First-principles data

Task: estimate the r²SCAN result for Pd2ZrY in #38.
Answer: L* 77, a* (CIELAB colour) 0.00, b* 7 and C*_ab 7

Q: What does r²SCAN give for Zr3ON in #148?
A: The L* is 73, the a* (CIELAB colour) is 3, the b* is 4 and the C*_ab is 5.

Task: estimate the r²SCAN result for CuRhCaGe2 in #119.
Answer: L* 69, a* (CIELAB colour) 13, b* 5 and C*_ab 14

Q: What does r²SCAN give for BaPt2GaGe in I4mm?
A: The L* is 72, the a* (CIELAB colour) is 7, the b* is 7 and the C*_ab is 10.